First-principles data

According to HSE06, the C_Si–H complex near the interface between SiO$_{2}$ and the polar faces of 4H-SiC (3.2 Å into the 4H-SiC from interface 1, the Si face, (0001), of 4H-SiC against SiO2) (remark: one site in one model; the passivant doesn't stay bonded at the defect; this method missed its lab check) has an isotropic C$\bar{1}$3 hyperfine coupling of the atom with the most spin at charge state 0 of 143.3 MHz.

At the rev-vdW-DF2 level, Ru(10$\bar{1}$5) with adsorbed CCHCHCHCH(C)O (remark: this method missed its lab check) shows a ΔE$_{f}$ (vs. CH$_{4}$(g), H$_{2}$O(g), H$_{2}$(g)) of 4.85 eV.

According to transition-state theory on r2SCAN+rVV10, the reaction As-As + H2O → As-OH + H-As of one molecule with one As-As bond in amorphous phase of As$_{2}$Se$_{3}$ (at one 2.52 Å bond picked for a low transition state, with the attacked As bonded to 2 Se and 1 As, and the leaving As to 2 Se and 1 As at angles of 86° and 96° to the bond) (remark: not checked against measurements; a learned potential made the glass; other bonds change too; may be several orders of magnitude too high; the highest of 2 saddles; no tunnelling or back reaction) has a log₁₀ k (k in s⁻¹, from the reactant complex, 25 °C) of 2.5.

At the PBEsol level, C on Ge's site next to interstitial H in diamond-cubic Ge (Fd-3m) (at the measured lattice, charge -1, C3v symmetry) shows a C-H bond distance at the defect in the 64-site cell with one k-point of 1.124 Å.

At the PBEsol level, ScOs3B4 (Cmcm) (r2SCAN structure, axes a < c < b) shows a product of bulk resistivity and electron mean free path for current along a, with constant mean free path of 19.3 ×10⁻¹⁶ Ω m², a (ρ₀λ)_b, constant mean free path of 363 ×10⁻¹⁶ Ω m², a c-axis ρ₀λ figure of merit in the constant-mean-free-path approximation of 16.6 ×10⁻¹⁶ Ω m² and a ρλ product (constant mean free path, from the direction-averaged conductivity) of 26.1 ×10⁻¹⁶ Ω m².

At the ωB97X-D3(BJ) level, the transition state for the insertion reaction SnCl$_{4}$ + SiF$_{2}$ → Sn(SiClF$_{2}$)Cl$_{3}$ in the gas phase (singlet path) shows an absolute frequency of the imaginary mode of 148 cm-1 and a sum of Hirshfeld atomic charges Σq over the fragment from reactant 1 of -0.06 e.

At the r2SCAN level, the (1 1 12)[1-10] symmetric tilt grain boundary in C11b WSi2 (remark: not checked against measurements) shows a grain boundary energy per unit area of 2.700 J/m^2 and a grain-boundary free volume per unit area of 0.35 Å.

At the HSE06-D3(BJ)//r2SCAN+rVV10 level, the etch step (*O)2SiF2 + ClF3(g) → (*O)SiF3 + *OClF2 (ClF3 breaking the Si-O back bond; once the site has reacted with 1 HF) on α-cristobalite SiO$_{2}$(101) with a surface F concentration of 4.9 × 10¹⁴ atoms/cm² (1.63 nm² cell) (remark: r2SCAN+rVV10 missed its lab check on barriers; a lower path may exist) shows a ΔE‡ relative to the adsorbed reactants of 0.99 eV, a barrier height relative to the separated reactants of 0.73 eV and an effective activation energy E$_{a}$,eff (greatest rise from any state to any later state) of 1.02 eV.

According to ωB97M-V//r2SCAN+rVV10 with a CCSD(T) cluster correction, the reaction H* + H* → H2(g) (recombinative desorption) at the two atoms of one dimer (Si-H and Ge-H) on Si(001)-2x1:H (2.36 nm² cell) (remark: r2SCAN+rVV10 missed its lab check on barriers; a higher saddle may lie on the way; other bonds change too; the surface rearranged as it relaxed) has a reaction barrier of 2.54 eV and an activation energy of the reverse reaction starting from the adsorbed products of 0.68 eV.

At the LAK on r2SCAN geometries level, an O atom (bonded to 2 In and 2 Zn; 3.39 Å from the defect) at interstitial H (charge -1; as H on metal; nearest metals Zn at 1.7 Å, In at 2.0 Å, Zn at 3.0 Å, In at 3.0 Å and Zn at 3.5 Å) in In-Ga-Zn oxide (amorphous, 2:1:3 metal atomic ratio) (remark: such values missed their lab check; a learned potential made the glass; usually not the lowest form at this charge) shows a nuclear quadrupole coupling constant C_Q of ¹⁷O of 2.57 MHz.

At the PBEsol (partly with r2SCAN force constants) + T-matrix and Boltzmann transport level, Y on Hf's site in monoclinic HfO2 (P21/c) (charge -1, no free-carrier scattering, 1e20 defects/cm³, averaged over directions) (remark: the same calculation in r2SCAN missed its lab check on dopants that give free carriers; the defect's scattering is probably a little low; the host's anharmonic force constants fit less well than usual) shows a phonon thermal conductivity k$_{ph}$ at room temperature for a Casimir length of 20 nm of 5.06 W/(m K), a phonon thermal conductivity k$_{ph}$ at room temperature for a Casimir length of 100 nm of 7.91 W/(m K) and a phonon thermal conductivity k$_{ph}$ at room temperature for a Casimir length of 1000 nm of 11.0 W/(m K).

At the PBEsol level, rutile TiO$_{2}$ codoped with 1 La_Ti and 1 Ta_Ti per 8 f.u. (lowest arrangement found, stress-free, space group P1, the ideal rutile cell's axes a ≤ b) (remark: not checked against measurements; the rutile cell is partly reconstructed; the cell is polar, so this may be a frozen ferroelectric's response; undoped rutile TiO2 comes out much too soft; includes local shifts around the defects) shows an ionic polarization calculated from formal charges of 22.7 μC/cm2.

According to harmonic transition-state theory on r2SCAN+rVV10//rev-vdW-DF2, the formation of Al(CH$_{3}$CH(CH$_{2}$)CH$_{3}$)3Cl* and Ir(CO)$_{3}$* from Al(CH$_{3}$CH(CH$_{2}$)CH$_{3}$)3* and IrCl(CO)$_{3}$* on the Al/Ir termination of IrAl(110) (remark: the same calculation in rev-vdW-DF2 missed its lab check on barriers; a bond is so stretched that an adsorbate may be little more than its pieces; only an estimate, as no saddle converged) has a log₁₀(k_−1/s⁻¹), reverse step, per site with θ = 1 for each reacting adsorbate, T = 300 °C of 7.2.

At the HSE06 level, carbon in an interstitial position (C$_\text{i}$) in β-Si$_{3}$N$_{4}$ (#176) (net spin 1 μB at charge -1 and 0 μB at charge -2, in a metastable form at charge -2) (remark: such values missed their lab check) shows an E$_{rel}$ (q = -1, from the q = -2 geometry) of 1.73 eV and an E$_{rel}$ (q = -2, from the q = -1 geometry) of 0.94 eV.

According to ωB97M(2)//PBE0-D3(BJ), the gas-phase reaction cyclo[C(O)CH2CHCHCHCHCHCH] → cyclo[C(O)CH2CHCHCHCHCCH] + H (remark: not checked against measurements; a species has a lower, rearranged form) has an enthalpy of reaction at 298 K of 414.1 kJ/mol.

According to LAK ΔSCF on r2SCAN geometries, a random atom in non-crystalline In-Zn oxide of metal composition In:Zn = 1:5 (defect-free) (remark: not checked against measurements; a learned potential made the glass) has a ΔBE(Zn 2p) relative to the Zn mean in the defect-free film (min of 4 sites) of -0.22 eV, an E$_{b}$(Zn 2p, highest of 4 sites) − E$_{b}$(Zn 2p, defect-free film mean) of 0.27 eV and a 1σ spread of the Zn 2p core-level binding-energy shift over 4 sites of 0.21 eV.

According to r2SCAN-D4//ωB97X-D3(BJ), the gas-phase dissociative ionization e⁻ + Ga(iPr) → Ga + iPr⁺ + 2 e⁻ (remark: not checked against measurements) has an E$_{th}$ (thermochemical, 0 K) of 9.44 eV.

According to r2SCAN, Si-doped monoclinic ZrO$_{2}$ (P21/c) with 6.25% of cation sites substituted (clamped to the polar phase's (111) plane at -2% biaxial strain, in its own lowest orientation, one quasi-random Zr30Si2O64 cell) (remark: not checked against measurements; the polar phase is strongly distorted; the monoclinic phase is strongly distorted) has a total energy relative to the ferroelectric orthorhombic (Pca2_1) film of -20.7 meV per formula unit.

At the one-shot HSE06 on r2SCAN+rVV10 orbitals and geometries level, a freestanding (100)-oriented antipolar Pbca Hf$_{0.5}$Zr$_{0.5}$O$_{2}$ thin film with a thickness of 12 cation layers (indexed on a 10.0 × 5.2 × 5.1 Å cell, Hf and Zr in alternate planes, bare) (remark: not checked against measurements; the k-mesh can miss a band edge) shows a mean ionization potential (IP) of the top and bottom surfaces of 8.15 eV, an average electron affinity (EA) of the top and bottom surfaces of 2.83 eV and a theoretical bandgap energy (counting any surface states) of 5.3 eV.

According to transition-state theory on rev-vdW-DF2//r2SCAN+rVV10, the reaction SiH3CH3(g) → SiH2CH3* + H* (dissociative adsorption; SiH2CH3 goes to the P atom and H to the Si atom) at the two atoms of one dimer (bare Si and bare P) on clean Si(001)-(2×1) surface (2.36 nm² cell) (remark: r2SCAN+rVV10 missed its lab check on barriers) has a log10 of the reaction rate per free site in s⁻¹ from the gas at 1 Torr and 400 °C of 1.1, a log10 of the reaction rate per free site in s⁻¹ from the gas at 1 Torr and 600 °C of 1.2, a log10 of the reaction rate per free site in s⁻¹ from the gas at 1 Torr and 800 °C of 1.4, a log10 of the reaction rate per free site in s⁻¹ from the gas at 1 Torr and 1000 °C of 1.5, a log10 of the rate coefficient in s⁻¹ for crossing the barrier out of the adsorbed state at 400 °C of 9.7 and a log10 of the rate coefficient in s⁻¹ for crossing the barrier out of the adsorbed state at 600 °C of 10.2.

According to r2SCAN+rVV10, the reaction GeH2(g) → GeH2* (addition to dangling bonds; the Ge atom bridges the two sites) at two neighbouring rebonded atoms at a step's foot (bare Si and bare Si) on 2×1-reconstructed Si(001) with rebonded SB steps, otherwise H-terminated (4.73 nm² cell) (remark: this method missed its lab check on barriers; a spin crossing wasn't calculated; no saddle was found; the barrier from the intact adsorbed state is unknown) has an E$_{a}$ (relative to the path's starting point) of 0.00 eV.

At the ωB97M-V/SMD//B3LYP-D4 level, the fourth transition state in the aqueous cleavage of the Si-O bond of Si(OH)F2-OSi(OH)3 (a cluster model of SiO2) by HF2⁻ (3 further explicit waters, etchant at 1 mol/L, associative path; at this point: Si-O breaks) shows a Wiberg index of the scissile Si–O bond to the leaving group of 0.12, an IAO net charge q(Si) of the central atom of 2.02 e and an IAO charge on the leaving O of -0.90 e.

At the optB88-vdW//rev-vdW-DF2 level, the formation of AlI* and N(CH$_{3}$)$_{2}$* from Al(N(CH$_{3}$)$_{2}$)I* on the Al-terminated (110) facet of γ-phase TiAl (remark: the same calculation in rev-vdW-DF2 missed its lab check) shows a forward activation barrier from the adsorbed reactant of 0.93 eV.

According to r2SCAN, a vacancy of O next to interstitial H in InGaZnO4 (P2/m) (Ga and Zn ordered in rows, charge +1, Cs symmetry, local vibrational mode: the 2nd highest of 3) has a harmonic wavenumber of 925 cm-1 and a harmonic vibrational frequency (84-site supercell, single k-point) of 923 cm-1.

According to RPBE//rev-vdW-DF2, the reaction TiNCl* + H* → TiN* + HCl* on N/Ti-terminated TiN(100) (remark: freeing the products takes more than this barrier; a lower minimum lies just before the saddle; only an estimate, as no saddle converged; a reactant or product has no intact minimum) has an energy barrier measured from the isolated adsorbed reactants of 2.12 eV.

According to scalar-relativistic r2SCAN, a pair of neutral He and Os atoms in vacuum (lowest electronic state found, spin-unrestricted) (remark: spin-contaminated, so the true ground state's may differ) has a twice the total spin projection (2S_z) at 0.8 Å of 0.00, a twice the total spin projection (2S_z) at 0.9 Å of 0.00, a twice the total spin projection (2S_z) at 1 Å of 0.00, a twice the total spin projection (2S_z) at 1.1 Å of 0.00, a twice the total spin projection (2S_z) at 1.2 Å of 0.00 and a twice the total spin projection (2S_z) at 1.5 Å of 2.

According to LDA, tetragonal P42/nmc ZrO$_{2}$ with Te substituting 6.25% of the cations (stress-free, one quasi-random Zr30Te2O64 cell) (remark: not checked against measurements) has a shortest pseudocubic lattice parameter of 5.048 Å, a pseudocubic lattice parameter b$_{pc}$, with a$_{pc}$ ≤ b$_{pc}$ ≤ c$_{pc}$ of 5.050 Å and a pseudocubic long-axis length of 5.125 Å.

At the r2SCAN+rVV10 level, N2O adsorbed on Ir(111), with a quarter layer of O in fcc hollows (2×2) (coverage 0.98 per nm², intact) (remark: not checked against measurements; at best metastable, as a reacted form is lower in r2SCAN+rVV10) shows a binding energy to the surface (negative if bound) of -0.69 eV.

According to transition-state theory with Eckart tunneling on ωB97M-V//ωB97X-D3(BJ), the gas-phase reaction Mo(N(CH3)2)4 + SiH3OH → Mo(N(CH3)2)3(OSiH3) + HN(CH3)2 (second reactant: a molecular model of a lone silanol, in its smallest model; surface modeled: silica) (remark: not checked against measurements; overstated, as the saddle lies below the reactants) has a log10 P$_{rxn}$ (per collision, T = 100 °C, high-pressure limit) of -3.7, a log10 P$_{rxn}$ (per collision, T = 200 °C, high-pressure limit) of -4.1, a log10 P$_{rxn}$ (per collision, T = 300 °C, high-pressure limit) of -4.3 and a log10 P$_{rxn}$ (per collision, T = 400 °C, high-pressure limit) of -4.5.

At the PBEsol + a Boltzmann size-effect model level, Al2Y (Fd-3m) (averaged over orientations, single crystal with fully diffuse surfaces) (remark: not checked against measurements; its bulk resistivity comes from a calculation that missed its lab check) shows a resistivity of a 5 nm wide square wire at 295 K of 70.7 μΩ cm, a resistivity of a 10 nm wide square wire at 295 K of 52.2 μΩ cm, a resistivity of a 20 nm wide square wire at 295 K of 42.8 μΩ cm and a resistivity of a 50 nm wide square wire at 295 K of 37.5 μΩ cm.

At the HSE06 level, O vacancy decorated with 2 H atoms near the amorphous HfO$_{2}$/amorphous InGa$_{3}$Zn$_{2}$O$_{8}$ interface (2.5 Å into the amorphous InGa3Zn2O8 from interface 1) (remark: one site in one model; includes a wider rearrangement of the stack; a lower structure may be missing; the passivant doesn't stay bonded at the defect; not checked against measurements) shows a passivation energy with respect to molecular H$_{2}$ for E$_{F}$ at midgap of amorphous InGa$_{3}$Zn$_{2}$O$_{8}$ (exothermic < 0) of -4.07 eV.

At the PBE0-D3(BJ)//ωB97X-D3(BJ) level, the gas-phase dissociative ionization e⁻ + AlPhCl2 → AlCl2 + Ph⁺ + 2 e⁻ (remark: not checked against measurements) shows an E$_{th}$ (thermochemical, 0 K) of 12.11 eV.